Simulation summary

## amorphous InGaZnO4 of low density (5.24 g/cm³), O atom (bonded to 2 In and 1 Zn at 1.91 to 2.05 Å), defect-free, quenched sample 8
LAK on r2SCAN geometries results
remark: such values missed their lab check; a learned potential made the glass
oxygen-17 quadrupolar coupling C_Q: 5.25 MHz